Simulation summary

GeS2 (space group P4_2/nmc, no. 137) was studied in vdW-DF-cx, where its computed widest gap near the Fermi level equals 0.862 eV and its computed gap between filled and empty levels equals 0.862 eV. Measurements on GeS2 (phase not stated) find a band gap of 3.4 eV.

the ZrAg4(110) surface (space group I4/m, no. 87) (d_slab = 18.5 Å) was studied in DFT (LDA), where its work function equals 4.8 eV.

Within DFT-HSE06, the point defect Ir_Sb (next to 6 Se) in Sb2Se2Te (space group R3m, no. 160) (1/14 substitution) is found to have a computed widest gap near the Fermi level of 0.490 eV and a computed gap between filled and empty levels of 0.490 eV.

Within DFT-r2SCAN, the ordered InAs0.25Sb0.75(010) surface (space group C2/m, no. 12) (d_slab = 10.4 Å) is found to have a surface energy of 0.4 J/m2.